DFT results

At the HSE06 level, tetragonal magnesium scandium selenide in P-42m, tetragonal shows a single-crystal elastic constant C44 of 15.10 GPa, a VRH Poisson's ratio of 0.331, an aggregate compressional wave velocity V<sub>P</sub> of 3.486 km/s, a transverse elastic wave velocity in the polycrystal of 1.754 km/s and a Debye temperature derived from elastic moduli of 189.6 K. At the PET-OMAD-S (machine-learned potential) level, MgNb2Rh3 in P4/mmm shows a single-crystal elastic constant C44 of 81.45 GPa, a VRH Poisson's ratio of 0.334, an aggregate compressional wave velocity V<sub>P</sub> of 5.159 km/s, a transverse elastic wave velocity in the polycrystal of 2.575 km/s and a Debye temperature derived from elastic moduli of 347.2 K. At the EAM (force field) level, tetragonal Co<sub>3</sub>Fe<sub>4</sub> in I4/mmm, tetragonal shows a single-crystal elastic constant C44 of 127.5 GPa, a VRH Poisson's ratio of 0.331, an aggregate compressional wave velocity V<sub>P</sub> of 5.789 km/s, a transverse elastic wave velocity in the polycrystal of 2.907 km/s and a Debye temperature derived from elastic moduli of 431.1 K. At the PET-MAD-S 1.6 (machine-learned potential) level, tetragonal Ag<sub>4</sub>Pd<sub>5</sub> in I4/mmm, tetragonal shows a single-crystal elastic constant C44 of 58.40 GPa, a VRH Poisson's ratio of 0.350, an aggregate compressional wave velocity V<sub>P</sub> of 4.023 km/s, a transverse elastic wave velocity in the polycrystal of 1.930 km/s and a Debye temperature derived from elastic moduli of 256.6 K. According to PET-MAD-S 1.6 (machine-learned potential), tetragonal AsLi<sub>2</sub>S<sub>4</sub>Tl in I-42m, tetragonal has a single-crystal elastic constant C44 of 11.90 GPa, a VRH Poisson's ratio of 0.305, an aggregate compressional wave velocity V<sub>P</sub> of 3.584 km/s, a transverse elastic wave velocity in the polycrystal of 1.899 km/s and a Debye temperature derived from elastic moduli of 223.1 K. According to PET-MAD-S 1.6 (machine-learned potential), tetragonal AuCa<sub>2</sub>Sr in P4mm, tetragonal has a single-crystal elastic constant C44 of 15.66 GPa, a VRH Poisson's ratio of 0.257, an aggregate compressional wave velocity V<sub>P</sub> of 3.292 km/s, a transverse elastic wave velocity in the polycrystal of 1.883 km/s and a Debye temperature derived from elastic moduli of 190.6 K. At the PET-MAD-S 1.6 (machine-learned potential) level, rhombohedral HgS<sub>2</sub>Te<sub>3</sub>Zn<sub>4</sub> in R3m, rhombohedral shows a single-crystal elastic constant C44 of 21.26 GPa, a VRH Poisson's ratio of 0.306, an aggregate compressional wave velocity V<sub>P</sub> of 3.793 km/s, a transverse elastic wave velocity in the polycrystal of 2.007 km/s and a Debye temperature derived from elastic moduli of 225.3 K. At the PET-OMat-S (machine-learned potential) level, Co5Pd2Ni in R3m shows a single-crystal elastic constant C44 of 73.29 GPa and a VRH Poisson's ratio of 0.296. According to HSE06, tetragonal Br<sub>4</sub>CsInK<sub>2</sub> in I4/mmm, tetragonal has a single-crystal elastic constant C44 of 3.97 GPa, a VRH Poisson's ratio of 0.298, an aggregate compressional wave velocity V<sub>P</sub> of 2.599 km/s, a transverse elastic wave velocity in the polycrystal of 1.395 km/s and a Debye temperature derived from elastic moduli of 134.8 K. According to r2SCAN, rhombohedral BCd<sub>2</sub>Cl<sub>2</sub>CsO<sub>3</sub> in R32, rhombohedral has a single-crystal elastic constant C44 of 3.65 GPa, a highest zone-center phonon frequency of the computed cell of 1223 cm⁻¹, a VRH Poisson's ratio of 0.363, an aggregate compressional wave velocity V<sub>P</sub> of 3.262 km/s, a transverse elastic wave velocity in the polycrystal of 1.514 km/s and a Debye temperature derived from elastic moduli of 169.0 K. According to PET-OMat-S (machine-learned potential), rhombohedral CoFe<sub>5</sub>Mn<sub>2</sub> in R3m, rhombohedral has a single-crystal elastic constant C44 of 80.46 GPa, a VRH Poisson's ratio of 0.136, an aggregate compressional wave velocity V<sub>P</sub> of 5.000 km/s, a transverse elastic wave velocity in the polycrystal of 3.245 km/s and a Debye temperature derived from elastic moduli of 485.5 K. According to PBEsol, MgZrRuRh in F-43m has a single-crystal elastic constant C44 of 73.64 GPa, a VRH Poisson's ratio of 0.306, an aggregate compressional wave velocity V<sub>P</sub> of 5.614 km/s, a transverse elastic wave velocity in the polycrystal of 2.968 km/s and a Debye temperature derived from elastic moduli of 393.9 K. According to MEAM (force field), Mn2FeCo in I-4m2 has a single-crystal elastic constant C44 of 74.86 GPa, a VRH Poisson's ratio of 0.357, an aggregate compressional wave velocity V<sub>P</sub> of 5.486 km/s, a transverse elastic wave velocity in the polycrystal of 2.584 km/s and a Debye temperature derived from elastic moduli of 380.8 K. At the PET-OMAD-S (machine-learned potential) level, tetragonal B<sub>3</sub>N<sub>2</sub>P in I-4m2, tetragonal shows a single-crystal elastic constant C44 of 281.2 GPa, a VRH Poisson's ratio of 0.155, an empirically predicted hardness H<sub>V</sub> of 35.18 GPa, an aggregate compressional wave velocity V<sub>P</sub> of 13.07 km/s, a transverse elastic wave velocity in the polycrystal of 8.349 km/s and a Debye temperature derived from elastic moduli of 1391 K. According to MACE-MPA-0 (machine-learned potential), trigonal AuIn<sub>2</sub>Pd in P-3m1, trigonal has a single-crystal elastic constant C44 of 30.31 GPa and a VRH Poisson's ratio of 0.412. At the EAM (force field) level, rhombohedral AlCu<sub>3</sub>Ni in R3m, rhombohedral shows a single-crystal elastic constant C44 of 21.38 GPa, a VRH Poisson's ratio of 0.347, an aggregate compressional wave velocity V<sub>P</sub> of 4.124 km/s, a transverse elastic wave velocity in the polycrystal of 1.996 km/s and a Debye temperature derived from elastic moduli of 287.2 K.